First-principles data

Q: What does HSE06 give for an Al atom (bonded to 4 O at 1.74 to 1.84 Å; 2.8 Å from the defect's centre; 2.8 Å into the amorphous Al2O3 from the interface) at an O vacancy (charge +2; 4.3 Å into the amorphous Al2O3 from the interface) in a stack of Al2O3/Si(001) (remark: one small model of the interface; includes a wider rearrangement of the stack; an unsure alignment)?
A: The q_Al (IAO, ground state) is 1.37 e.

Q: What does r2SCAN ΔSCF on HSE06 geometries give for a Si atom (bonded to 1 F at 1.64 Å and 4 O at 1.68 to 1.74 Å; bonded to the added F; 2.4 Å into the amorphous SiO2 from the interface at the Si face (0001) of 4H-SiC) at a regular C-C bond with added F (charge -1; 0.2 Å into the 4H-SiC from the interface at the Si face (0001) of 4H-SiC) in a stack of model 4 of SiO2 on polar 4H-SiC surfaces (remark: atoms' shifts narrowly missed their lab check; one small model of the interface; the passivant doesn't stay bonded at the defect; the frozen core made Si's shifts 12% too large in test molecules)?
A: The defect-induced shift in the Si 2p binding energy of the same atom is -1.03 eV.

Task: estimate the ωB97M-V/SMD//B3LYP-D4 result for the first intermediate in the aqueous cleavage of the Si-C bond of SiF3-CH2SiH3 (a cluster model of SiC or SiCO) by NH2O⁻ (3 further explicit waters, etchant at 1 mol/L, associative path; at this point: adduct).
Answer: Wiberg bond index of the Si–C bond to the leaving group 0.74, intrinsic atomic orbital partial charge on the central silicon atom 1.89 e, IAO charge q(C) of the leaving atom -1.13 e and Wiberg bond index of the newly formed Si–O bond 0.68

Task: estimate the TASK on r2SCAN geometries result for Pmc21 MgZnO2 doped with 1.3×10^21 cm^-3 Ta on Mg sites (6.25% substitution) (ordered alloy, periodic array of neutral dopants, at the undoped r2SCAN lattice, site symmetry 1, no spin-orbit coupling) (remark: not checked against measurements; another form is close in energy, and other methods may prefer it).
Answer: change in VBM energy due to doping, with the host atom cores as reference -0.037 eV, spectral weight PKm(k) of the valence band edge state 80 %, Ta character at the top of the valence band 0.5 %, EC(doped) − EC(undoped) with the host cores aligned 0.247 eV, spectral weight retained by the conduction band edge 66 % and Ta character at the bottom of the conduction band 25 %